[BLYP] TlFeCl6 in #148, 120° magnetic spiral: net magnetic moment μ = 0.0 μ_B/atom